Calculated properties

At the LDA level, perovskite SrGeO3 (stress-free, space group I4/mcm, pseudocubic axes a ≤ b ≤ c) (remark: the same calculation in r2SCAN+rVV10 missed its lab check; its symmetry isn't settled) shows a soft-mode frequency along a of 181 cm-1, a soft-mode frequency along b of 181 cm-1 and a soft-mode frequency along c of 188 cm-1. According to r2SCAN+rVV10, TiO2 in its rutile form ((110) film strained 25% of the way to the lattice of MoO2, space group Imma, the ideal rutile cell's axes a ≤ b) (remark: this method missed its lab check; r2SCAN+rVV10 missed a lab check of how strain shifts anatase's soft mode; undoped rutile TiO2 comes out much too soft) has a soft-mode frequency along a of 102 cm-1, a soft-mode frequency along b of 102 cm-1, a soft-mode frequency along c of 99 cm-1, a soft-mode share of the ionic permittivity along a of 0.18, a soft-mode share of the ionic permittivity along b of 0.18 and a soft-mode share of the ionic permittivity along c of 0.17. At the GGA-PBEsol level, a rutile cell of 8 TiO2 formula units in which hafnium replaces 6 of the titanium atoms (one SQS realization, zero-stress geometry, s.g. Cm, axes in the parent rutile setting with a ≤ b) (remark: the same calculation in r2SCAN+rVV10 missed its lab check; the cell is polar, so this may be a frozen ferroelectric's response; undoped rutile TiO2 comes out much too soft) shows a soft-mode frequency along a of 163 cm-1, a soft-mode frequency along b of 163 cm-1, a soft-mode frequency along c of 251 cm-1, a soft-mode share of the ionic permittivity along a of 0.13, a soft-mode share of the ionic permittivity along b of 0.13 and a soft-mode share of the ionic permittivity along c of 0.31. According to LDA, SrTiO3 crystallized in a perovskite lattice ((110) film clamped to the lattice of CaRuO3, space group Imma, pseudocubic axes a ≤ b) (remark: the same calculation in r2SCAN+rVV10 missed its lab check; functionals disagree on whether it's polar; r2SCAN+rVV10 missed a lab check of how strain shifts anatase's soft mode; omits the quantum motion that keeps real SrTiO3 non-polar) has a soft-mode frequency along a of 78 cm-1, a soft-mode frequency along b of 77 cm-1, a soft-mode frequency along c of 157 cm-1, a soft-mode share of the ionic permittivity along a of 0.99, a soft-mode share of the ionic permittivity along b of 0.99 and a soft-mode share of the ionic permittivity along c of 0.73. At the r2SCAN+rVV10 level, Ce-doped SrTiO3 perovskite (1 Ce replacing Ti per 8 f.u.) (stress-free, space group R3, pseudocubic axes a ≤ b ≤ c) (remark: this method missed its lab check; the cell is polar, so this may be a frozen ferroelectric's response; omits the quantum motion that keeps real SrTiO3 non-polar) shows a soft-mode frequency along a of 164 cm-1, a soft-mode frequency along b of 164 cm-1, a soft-mode frequency along c of 164 cm-1, a soft-mode share of the ionic permittivity along a of 0.12, a soft-mode share of the ionic permittivity along b of 0.12 and a soft-mode share of the ionic permittivity along c of 0.12. According to GGA-PBEsol, rutile TiO2 with 1 In for Ti and 1 Sb for Ti in 8 formula units (lowest arrangement found, stress-free, space group Cm, the ideal rutile cell's axes a ≤ b) (remark: the same calculation in r2SCAN+rVV10 missed its lab check; the cell is polar, so this may be a frozen ferroelectric's response; undoped rutile TiO2 comes out much too soft) has a soft-mode frequency along a of 77 cm-1, a soft-mode frequency along b of 77 cm-1, a soft-mode frequency along c of 77 cm-1, a soft-mode share of the ionic permittivity along a of 0.14, a soft-mode share of the ionic permittivity along b of 0.14 and a soft-mode share of the ionic permittivity along c of 0.51. According to LDA, perovskite SrTiO3 with 4 La for Sr and 4 Sc for Ti in 8 formula units (one quasi-random cell, stress-free, space group P1, pseudocubic axes a ≤ b ≤ c) (remark: the same calculation in r2SCAN+rVV10 missed its lab check; the cell is polar, so this may be a frozen ferroelectric's response; omits the quantum motion that keeps real SrTiO3 non-polar) has a soft-mode frequency along a of 136 cm-1, a soft-mode frequency along b of 65 cm-1, a soft-mode frequency along c of 148 cm-1, a soft-mode share of the ionic permittivity along a of 0.10, a soft-mode share of the ionic permittivity along b of 0.12 and a soft-mode share of the ionic permittivity along c of 0.17. At the LDA level, the 8-formula-unit anatase TiO2 supercell with 3 Zr substituted for Ti (P2, one SQS, σ_ij = 0, ideal anatase frame with a ≤ b) (remark: the same calculation in r2SCAN+rVV10 missed its lab check) shows a soft-mode frequency along a of 38 cm-1, a soft-mode frequency along b of 38 cm-1, a soft-mode frequency along c of 299 cm-1, a soft-mode share of the ionic permittivity along a of 0.21, a soft-mode share of the ionic permittivity along b of 0.21 and a soft-mode share of the ionic permittivity along c of 0.39. According to r2SCAN+rVV10, Sc-doped anatase TiO2 with 1 Sc on the Ti sublattice and 1 Li at interstitial sites per 8 f.u. (most stable configuration found, fully relaxed cell, P1 symmetry, ideal anatase axes with a ≤ b) (remark: this method missed its lab check; functionals give different space groups; the cell is polar, so this may be a frozen ferroelectric's response) has a soft-mode frequency along a of 60 cm-1, a soft-mode frequency along b of 31 cm-1, a soft-mode frequency along c of 322 cm-1, a soft-mode share of the ionic permittivity along a of 0.19, a soft-mode share of the ionic permittivity along b of 0.79 and a soft-mode share of the ionic permittivity along c of 0.33. At the r2SCAN+rVV10 level, rutile TiO2 with 1 O replaced by N and 1 by F in a supercell of 16 formula units (lowest arrangement found, stress-free, space group Fmm2, the ideal rutile cell's axes a ≤ b) (remark: this method missed its lab check; functionals disagree on how polar it is; the cell is polar, so this may be a frozen ferroelectric's response; undoped rutile TiO2 comes out much too soft) shows a soft-mode frequency along a of 26 cm-1, a soft-mode frequency along b of 26 cm-1, a soft-mode frequency along c of 54 cm-1, a soft-mode share of the ionic permittivity along a of 0.83, a soft-mode share of the ionic permittivity along b of 0.83 and a soft-mode share of the ionic permittivity along c of 0.52. According to r2SCAN+rVV10, Sn-doped SrTiO3 perovskite (6 Sn replacing Ti per 8 f.u.) (one SQS realization, zero-stress geometry, s.g. P21, a ≤ b ≤ c in pseudocubic notation) (remark: this method missed its lab check; omits the quantum motion that keeps real SrTiO3 non-polar) has a soft-mode frequency along a of 149 cm-1, a soft-mode frequency along b of 221 cm-1, a soft-mode frequency along c of 244 cm-1, a soft-mode share of the ionic permittivity along a of 0.19, a soft-mode share of the ionic permittivity along b of 0.08 and a soft-mode share of the ionic permittivity along c of 0.22. According to GGA-PBEsol, BaTiO3 crystallized in a perovskite lattice (-1% biaxial strain in the (001) film plane, Cm symmetry, axes of the pseudocubic cell with a ≤ b) (remark: the same calculation in r2SCAN+rVV10 missed its lab check; functionals give different space groups; the cell is polar, so this may be a frozen ferroelectric's response; r2SCAN+rVV10 missed a lab check of how strain shifts anatase's soft mode) has a soft-mode frequency along a of 123 cm-1, a soft-mode frequency along b of 123 cm-1, a soft-mode frequency along c of 145 cm-1, a soft-mode share of the ionic permittivity along a of 0.59, a soft-mode share of the ionic permittivity along b of 0.61 and a soft-mode share of the ionic permittivity along c of 0.21. At the r2SCAN+rVV10 level, a coherent rutile TiO2/SnO2 multilayer with periodic (100) stacking (1 and 1 cation planes in turn, stress-free, space group Cmm2, the ideal rutile cell's axes) (remark: this method missed its lab check; the cell is polar, so this may be a frozen ferroelectric's response; undoped rutile TiO2 comes out much too soft) shows a soft-mode frequency along a of 247 cm-1, a soft-mode frequency along b of 247 cm-1, a soft-mode frequency along c of 124 cm-1, a soft-mode share of the ionic permittivity along a of 0.31, a soft-mode share of the ionic permittivity along b of 0.31 and a soft-mode share of the ionic permittivity along c of 0.63. At the LDA level, Ruddlesden-Popper Sr4Ti3O10 with 2 La for Sr and 2 Al for Ti in 2 formula units (lowest arrangement found, stress-free, space group P1, the ideal Ruddlesden-Popper cell's axes a ≤ b) (remark: the same calculation in r2SCAN+rVV10 missed its lab check; functionals disagree on whether it's polar; the cell is polar, so this may be a frozen ferroelectric's response; its symmetry isn't settled) shows a soft-mode frequency along a of 142 cm-1, a soft-mode frequency along b of 151 cm-1, a soft-mode frequency along c of 190 cm-1, a soft-mode share of the ionic permittivity along a of 0.22, a soft-mode share of the ionic permittivity along b of 0.44 and a soft-mode share of the ionic permittivity along c of 0.29. According to GGA-PBEsol, TiO2 (structure type: anatase) (C2/c phase under -2% (112) epitaxial strain, crystallographic axes of ideal anatase chosen so that a ≤ b) (remark: the same calculation in r2SCAN+rVV10 missed its lab check; r2SCAN+rVV10 missed a lab check of how strain shifts anatase's soft mode) has a soft-mode frequency along a of 225 cm-1, a soft-mode frequency along b of 225 cm-1, a soft-mode frequency along c of 338 cm-1, a soft-mode share of the ionic permittivity along a of 0.45, a soft-mode share of the ionic permittivity along b of 0.45 and a soft-mode share of the ionic permittivity along c of 0.96. According to GGA-PBEsol, SrSnO3 crystallized in a perovskite lattice (pseudomorphic (111) layer, equibiaxial strain +2%, crystal symmetry P21/c, pseudocubic axis convention a ≤ b ≤ c) (remark: the same calculation in r2SCAN+rVV10 missed its lab check; r2SCAN+rVV10 missed a lab check of how strain shifts anatase's soft mode) has a soft-mode frequency along a of 144 cm-1, a soft-mode frequency along b of 144 cm-1, a soft-mode frequency along c of 117 cm-1, a soft-mode share of the ionic permittivity along a of 0.12, a soft-mode share of the ionic permittivity along b of 0.12 and a soft-mode share of the ionic permittivity along c of 0.13. At the LDA level, Ce-doped SrTiO3 perovskite (1 Ce replacing Ti per 4 f.u.) (stress-free, space group P1, pseudocubic axes a ≤ b ≤ c) (remark: the same calculation in r2SCAN+rVV10 missed its lab check; the cell is polar, so this may be a frozen ferroelectric's response; omits the quantum motion that keeps real SrTiO3 non-polar) shows a soft-mode frequency along a of 192 cm-1, a soft-mode frequency along b of 78 cm-1, a soft-mode frequency along c of 78 cm-1, a soft-mode share of the ionic permittivity along a of 0.25, a soft-mode share of the ionic permittivity along b of 0.11 and a soft-mode share of the ionic permittivity along c of 0.25. According to r2SCAN+rVV10, rutile-type TiO2 with 1 Al on the Ti sublattice and 1 Cl on the O sublattice per 8-formula-unit cell (most stable ordering identified (Cm), optimized at zero stress, undistorted rutile axes labeled so that a ≤ b) (remark: this method missed its lab check; the cell is polar, so this may be a frozen ferroelectric's response; undoped rutile TiO2 comes out much too soft) has a soft-mode frequency along a of 72 cm-1, a soft-mode frequency along b of 72 cm-1, a soft-mode frequency along c of 122 cm-1, a soft-mode share of the ionic permittivity along a of 0.24, a soft-mode share of the ionic permittivity along b of 0.24 and a soft-mode share of the ionic permittivity along c of 0.22. According to LDA, W-substituted TiO2 (rutile phase, 2 W replacing Ti, 1 Ti vacancy, 8 f.u. cell) (most stable configuration found, fully relaxed, C2/m symmetry, ideal rutile axes, a ≤ b) (remark: the same calculation in r2SCAN+rVV10 missed its lab check; undoped rutile TiO2 comes out much too soft) has a soft-mode frequency along a of 100 cm-1, a soft-mode frequency along b of 100 cm-1, a soft-mode frequency along c of 278 cm-1, a soft-mode share of the ionic permittivity along a of 0.34, a soft-mode share of the ionic permittivity along b of 0.34 and a soft-mode share of the ionic permittivity along c of 0.18. At the LDA level, a rutile cell of 8 TiO2 formula units in which hafnium replaces 1 of the titanium atoms ((110) epilayer with -2% strain along both in-plane directions, space group C2/m, axes as in undistorted rutile, ordered a ≤ b) (remark: the same calculation in r2SCAN+rVV10 missed its lab check; for one orientation of the dopants; r2SCAN+rVV10 missed a lab check of how strain shifts anatase's soft mode; undoped rutile TiO2 comes out much too soft) shows a soft-mode frequency along a of 20 cm-1, a soft-mode frequency along b of 20 cm-1, a soft-mode frequency along c of 210 cm-1, a soft-mode share of the ionic permittivity along a of 0.33, a soft-mode share of the ionic permittivity along b of 0.33 and a soft-mode share of the ionic permittivity along c of 0.23. According to LDA, perovskite-type SrTiO3 co-doped on the Ti sublattice with 1 Sc and 1 Ta per 4 formula units (zero-stress geometry in P1, lowest-energy atomic arrangement found, axes chosen so that a_pc ≤ b_pc ≤ c_pc) (remark: the same calculation in r2SCAN+rVV10 missed its lab check; functionals disagree on how polar it is; the cell is polar, so this may be a frozen ferroelectric's response; omits the quantum motion that keeps real SrTiO3 non-polar) has a soft-mode frequency along a of 73 cm-1, a soft-mode frequency along b of 33 cm-1, a soft-mode frequency along c of 117 cm-1, a soft-mode share of the ionic permittivity along a of 0.75, a soft-mode share of the ionic permittivity along b of 0.21 and a soft-mode share of the ionic permittivity along c of 0.35. According to LDA, rutile TiO2 with 2 In for Ti and 2 Cl for O in 8 formula units (lowest arrangement found, stress-free, space group Imma, the ideal rutile cell's axes a ≤ b) (remark: the same calculation in r2SCAN+rVV10 missed its lab check; undoped rutile TiO2 comes out much too soft) has a soft-mode frequency along a of 76 cm-1, a soft-mode frequency along b of 76 cm-1, a soft-mode frequency along c of 216 cm-1, a soft-mode share of the ionic permittivity along a of 0.67, a soft-mode share of the ionic permittivity along b of 0.67 and a soft-mode share of the ionic permittivity along c of 0.17. According to LDA, a coherent rutile TiO2/HfO2 multilayer with periodic (001) stacking (sublayers of 5 and 1 cation planes, stress-free C2/m structure, axes as in undistorted rutile, ordered a ≤ b) (remark: the same calculation in r2SCAN+rVV10 missed its lab check; the rutile cell can't hold a distortion that may lower it; undoped rutile TiO2 comes out much too soft) has a soft-mode frequency along a of 35 cm-1, a soft-mode frequency along b of 35 cm-1, a soft-mode frequency along c of 63 cm-1, a soft-mode share of the ionic permittivity along a of 0.66, a soft-mode share of the ionic permittivity along b of 0.66 and a soft-mode share of the ionic permittivity along c of 0.72. According to r2SCAN+rVV10, rutile TiO2 with 2 Ti replaced by Al and 1 oxygen vacancy in a supercell of 8 formula units (most stable candidate in the search, -2% biaxially strained (101) layer with P1 symmetry, rutile prototype axes) (remark: this method missed its lab check; r2SCAN+rVV10 missed a lab check of how strain shifts anatase's soft mode; undoped rutile TiO2 comes out much too soft) has a soft-mode frequency along a of 157 cm-1, a soft-mode frequency along b of 276 cm-1, a soft-mode frequency along c of 157 cm-1, a soft-mode share of the ionic permittivity along a of 0.11, a soft-mode share of the ionic permittivity along b of 0.10 and a soft-mode share of the ionic permittivity along c of 0.51.